Calculated properties

Calculations on gas-phase ligand exchange between SiH2I2 and Al(C2H5)3 to form SiH2ICH2CH3 and Al(C2H5)2I with ωB97M-V//ωB97X-D3(BJ) (remark: not checked against measurements) yield an enthalpy of reaction at 298 K of -103.8 kJ mol⁻¹, a ΔG of reaction at 100 °C and 1 bar of -106.3 kJ mol⁻¹, a ΔG of reaction at 200 °C and 1 bar of -107.3 kJ mol⁻¹, a ΔG of reaction at 300 °C and 1 bar of -108.3 kJ mol⁻¹ and a ΔG of reaction at 400 °C and 1 bar of -109.3 kJ mol⁻¹.
Calculations on the gas-phase ligand exchange Cu(dmap)2 + BCl3 → Cu(dmap)Cl + BCl2OCH(CH2N(CH3)2)(CH3) (dmap: 1-dimethylamino-2-propoxide) with PW6B95-D3(BJ)//ωB97X-D3(BJ) (remark: not checked against measurements) yield an enthalpy of reaction at 298 K of -132.0 kJ mol⁻¹.